First-principles data

B/Ru(0001) (single adatom); r²SCAN+rVV10; d_min(adatom–Ru) at the saddle point of the lowest-energy hopping path: 1.94 Å; zTS − z_top(clean) for the lowest-barrier hop: 1.27 Å; Bader charge at the transition state for the most favourable hop: 0.08 e; abs(ms) of the adatom from Hirshfeld partitioning, saddle point of the lowest-barrier hop: 0.00 Bohr magnetons